Computed values

Na4SbO5 (I4) by DFT-r2SCAN → electron effective mass m* 2.80 m0
Sr2EuI6 (C2/m) by r2SCAN+rVV10 → electron effective mass m* 0.64 m0
CuMgSe2O6 (C2/m) by DFT-r2SCAN → electron effective mass m* 7.60 m0
CdScF5 (cadmium scandium fluoride) (C2/c) by DFT-r2SCAN → electron effective mass m* 0.66 m0
Pb2Cs2Si2O7 (P-3m1) by DFT-r2SCAN → electron effective mass m* 0.61 m0
AgCrTe2 (R3m) by DFT-HSE06 → electron effective mass m* 0.91 m0
BaGd2ZnO5 (Pnma) by DFT-r2SCAN → electron effective mass m* 1.20 m0
BaCoPuO5 (barium cobalt plutonium oxide) (C2/c) by r2SCAN+U → electron effective mass m* 5.40 m0
KTbMo2O8 (potassium terbium molybdenum oxide) (Pbcn) by DFT-r2SCAN → electron effective mass m* 3.60 m0
Ba4Ru3TaO12 (R-3m) by DFT-r2SCAN → electron effective mass m* 6.70 m0
Ba6N2Te3 (R-3c) by r2SCAN+rVV10 → electron effective mass m* 0.96 m0
NaBiHgF6 (sodium bismuth mercury fluoride) (P3) by DFT-r2SCAN → electron effective mass m* 2.60 m0